First-principles data

Compound  Theory  Remark  ε(0)
a-Zn₀.₆₆Si₀.₁₉W₀.₁₅O₁.₄₉  r2SCAN  a learned potential made the glass  10.1
a-Al₀.₅₄La₀.₄₆O₁.₅  r2SCAN  a learned potential made the glass  16.1
amorphous Y55Zr18Nb15Ti12 oxide  r2SCAN  a learned potential made the glass  21.9
amorphous Hf56Mg30La14 oxide  r2SCAN  a learned potential made the glass  17.8
amorphous Al55La29Nb16 oxide  r2SCAN  a learned potential made the glass  16.4
amorphous Ta55Si45 oxide  r2SCAN  a learned potential made the glass  9.31
a-Zr₀.₅₄La₀.₃₁Hf₀.₁₅O₁.₈₄₅  r2SCAN  a learned potential made the glass  23.9
a-Ge₀.₂₁Sb₀.₁₃Te₀.₄₅S₀.₂₁  r2SCAN  a learned potential made the glass  22.0